Computed values

* a Si dangling bond (backed by three C) with added NH2 near the interface of nitrided SiO2 on the polar faces of 4H-SiC, 0.7 Å into the 4H-SiC from interface 1, the Si face, (0001), of 4H-SiC against nitrided SiO2: hybrid DFT (HSE06) (remark: one site in one model; the site was built around H, so may be tight; a lower structure may be missing; its depth differs with its charge; not checked against measurements) NH2 binding energy (positive = bound) vs. the free radical, charge state 0 before and after 4.43 eV, binding energy (positive if bound) relative to a free NH2 radical (Fermi level at the VBM of 4H-SiC) 2.90 eV, binding energy (positive if bound) relative to a free NH2 radical (Fermi level at mid-gap of 4H-SiC) 4.43 eV, binding energy (positive if bound) relative to a free NH2 radical (Fermi level at the CBM of 4H-SiC) 4.13 eV
* a Ga dangling bond (backed by three N) with added NH2 near the interface of Si3N4 on the polar faces of Al0.25Ga0.75N, 0.6 Å into the Al0.25Ga0.75N from interface 1, the metal face, (0001), of Al0.25Ga0.75N against Si3N4: DFT (r2SCAN) (remark: one site in one model; the site was built around H, so may be tight; a lower structure may be missing; the passivant also bonds to other atoms; its depth differs with its charge; not checked against measurements) NH2 binding energy (positive = bound) vs. the free radical, charge state 0 before and after 4.62 eV, energy to remove the bound NH2 as a free radical, with E_F at mid-gap of Al0.25Ga0.75N 3.88 eV
* Ge_2O≡Ge• dangling bond with added NH2, near the GeO2/Ge(001) interface, located in Ge, interface 1 at a distance of 0.8 Å: HISS (remark: one site in one model; the site was built around H, so may be tight; a lower structure may be missing; the passivant also bonds to other atoms; its depth differs with its charge; not checked against measurements) NH2 binding energy (positive = bound) vs. the free radical, charge state 0 before and after 3.40 eV, binding energy of NH2 (positive for bound) referenced to the free NH2 radical, E_F at the valence-band maximum of Ge 3.33 eV, binding energy of NH2 relative to the free radical (positive = bound), Fermi energy at the Ge gap centre 3.40 eV, binding energy (positive if bound) relative to a free NH2 radical, Fermi level at the CBM of Ge 2.99 eV
* NH2 added to a Si dangling bond backed by two N and one O, near the interface between Si2N2O and the (001) face of Si, 3.4 Å from interface 2 on the amorphous Si2N2O side: HISS (remark: one site in one model; the site was built around H, so may be tight; a lower structure may be missing; the passivant also bonds to other atoms; not checked against measurements) NH2 binding energy (positive = bound) vs. the free radical, charge state 0 before and after 3.58 eV, binding energy of NH2 (positive for bound) referenced to the free NH2 radical, E_F at the valence-band maximum of Si 1.59 eV, binding energy of NH2 relative to the free radical (positive = bound), Fermi energy at the Si gap centre 2.29 eV, binding energy (positive if bound) relative to a free NH2 radical, Fermi level at the CBM of Si 3.00 eV